According to r²SCAN, SrF2 in Fm-3m (fluorite-type structure, in tension along [100], other stresses relaxed) (remark: past the first instability in r2SCAN) has a spacing of the F-F neighbours stretched most by the load at 32.5% strain in tension of 3.835 Å, a spacing of the F-F neighbours stretched most by the load at 35% strain in tension of 3.907 Å, a spacing of the F-F neighbours stretched most by the load at 37.5% strain in tension of 3.980 Å, a spacing of the F-F neighbours stretched most by the load at 40% strain in tension of 4.052 Å, a spacing of the F-F neighbours stretched most by the load at 42.5% strain in tension of 4.124 Å and a spacing of the F-F neighbours stretched most by the load at 45% strain in tension of 4.197 Å.